DFT results

[MACE-MPA-0 (machine-learned potential)] Li2NbOsN6 [R-3]: C44 = 59.21 GPa
[MACE-MPA-0 (machine-learned potential)] NaBiS2 [R-3m], at 4.5 GPa: C44 = 37.30 GPa
[MACE-MPA-0+D3(BJ) (machine-learned potential)] Ag2ScAlO4 [P-6m2]: C44 = 26.13 GPa
[DFT (PBEsol)] CaAgAs [P63/mmc], on the lattice of CaAuAs: C44 = 26.54 GPa